crystal  case  method  remark  Fermi-referenced W 4f7/2 XPS binding energy calibrated to a single measured peak [eV]  tungsten 4f7/2 core-electron binding energy shift (ΔCEBE) from the same level in the substrate [eV]
clean (110) surface of tungsten  surface W atom (bonded to 10 W, and to C of the adsorbate; level with the adsorbate-free surface's top heavy atom; one of 2 alike) beside the adsorbed product of the step RuCp2 → Ru(C5H5)* + C5H5*, coverage 0.88 per nm²  RPBE ΔSCF on r2SCAN+rVV10 geometries  its lab check passed, but had no case like this; the product may have lower forms  31.11  -0.28